Simulation summary

r2SCAN+rVV10 predicts that Rb2CdCl2F2 (I4/mmm) (at 300 K) has a lattice thermal conductivity κL in the a direction of 2.3 W/(m K), a κL,b of 2.3 W/(m K) and a κph ∥ c of 1.5 W/(m K). r2SCAN+rVV10 predicts that orthorhombic Ba3VS5 (#62) (at 300 kelvin) has a lattice thermal conductivity of 0.92 W/(m K), a κL (isotopically pure) of 0.93 W/(m K), a κph with boundary scattering for 100 nm grains of 0.74 W/(m K), a lattice component of thermal diffusivity of 0.66 mm²/s, a constant-volume volumetric heat capacity ρc_v of 1.40 MJ/(m³ K) and a specific-heat-weighted anharmonic phonon linewidth in percent of frequency of 3.7. r2SCAN meta-GGA predicts that tetragonal Zn2GeSiN4 (#121) (at 600 kelvin) has a lattice thermal conductivity κL in the a direction of 26 W/(m K), a κL,b of 26 W/(m K) and a κph ∥ c of 24 W/(m K). r2SCAN meta-GGA predicts that alpha-NbO(PO4) (at 600 kelvin) has a lattice thermal conductivity of 4.7 W/(m K), a κL (isotopically pure) of 4.7 W/(m K), a κph with boundary scattering for 100 nm grains of 3.9 W/(m K), a lattice component of thermal diffusivity of 1.6 mm²/s, a constant-volume volumetric heat capacity ρc_v of 2.96 MJ/(m³ K) and a specific-heat-weighted anharmonic phonon linewidth in percent of frequency of 3.2. r2SCAN meta-GGA predicts that tetragonal Cu6TaNbS8 (#115) (at 600 kelvin) has a lattice thermal conductivity of 1.9 W/(m K), a κL (isotopically pure) of 1.9 W/(m K), a κph with boundary scattering for 100 nm grains of 1.4 W/(m K), a lattice component of thermal diffusivity of 0.95 mm²/s, a constant-volume volumetric heat capacity ρc_v of 1.95 MJ/(m³ K) and a specific-heat-weighted anharmonic phonon linewidth in percent of frequency of 5.7. r2SCAN meta-GGA gives Ca5MnS6 (C2/m) (at 300 K) a lattice thermal conductivity of 3.6 W/(m K), a κL (isotopically pure) of 3.6 W/(m K), a κph with boundary scattering for 100 nm grains of 2.6 W/(m K), a lattice component of thermal diffusivity of 2.1 mm²/s, a constant-volume volumetric heat capacity ρc_v of 1.73 MJ/(m³ K) and a specific-heat-weighted anharmonic phonon linewidth in percent of frequency of 3.8. r2SCAN meta-GGA gives Bi2CdGeO6 (Pbcn) (at 300 K) a lattice thermal conductivity κL in the a direction of 0.93 W/(m K), a κL,b of 0.66 W/(m K) and a κph ∥ c of 1.3 W/(m K). r2SCAN meta-GGA gives Zn4Se3S (R3m) (at 300 K) a lattice thermal conductivity κL in the a direction of 16 W/(m K), a κL,b of 16 W/(m K) and a κph ∥ c of 14 W/(m K). r2SCAN+rVV10 gives rhombohedral CmHCl2 (#160) (at 600 kelvin) a lattice thermal conductivity κL in the a direction of 5.6 W/(m K), a κL,b of 5.6 W/(m K) and a κph ∥ c of 0.57 W/(m K). r2SCAN+rVV10 predicts that orthorhombic SiS2 (at 300 kelvin) has a lattice thermal conductivity of 13 W/(m K), a κL (isotopically pure) of 13 W/(m K), a κph with boundary scattering for 100 nm grains of 9.4 W/(m K), a lattice component of thermal diffusivity of 9.2 mm²/s, a constant-volume volumetric heat capacity ρc_v of 1.38 MJ/(m³ K) and a specific-heat-weighted anharmonic phonon linewidth in percent of frequency of 1.8. r2SCAN meta-GGA predicts that Y2CSe (R3m) (at 600 K) has a lattice thermal conductivity κL in the a direction of 4.7 W/(m K), a κL,b of 4.7 W/(m K) and a κph ∥ c of 3.9 W/(m K). r2SCAN+rVV10 predicts that rhombohedral RbLaSeS (#160) (at 600 kelvin) has a lattice thermal conductivity of 1.4 W/(m K), a κL (isotopically pure) of 1.4 W/(m K), a κph with boundary scattering for 100 nm grains of 1.2 W/(m K), a lattice component of thermal diffusivity of 1.1 mm²/s, a constant-volume volumetric heat capacity ρc_v of 1.28 MJ/(m³ K) and a specific-heat-weighted anharmonic phonon linewidth in percent of frequency of 3.6.